{"formula": "clean W(110) surface", "case": "surface W atom (bonded to 10 W, and to C of the adsorbate; level with the adsorbate-free surface's top heavy atom; one of 2 alike) beside the adsorbed product of the step RuCp2 → Ru(C5H5)* + C5H5*, coverage 0.88 per nm²", "xc": "r2SCAN ΔSCF on r2SCAN+rVV10 geometries", "remark": "its lab check passed, but had no case like this; the product may have lower forms", "core-level W 4f7/2 binding energy (from the Fermi level, calibrated to one measured line) [eV]": 31.09, "core-level W 4f7/2 binding-energy shift (relative to the substrate's own line) [eV]": -0.30, "initial-state part of the W 4f7/2 shift (relative to the substrate's own line) [eV]": -0.16, "final-state (screening) part of the W 4f7/2 shift (relative to the substrate's own line) [eV]": -0.14}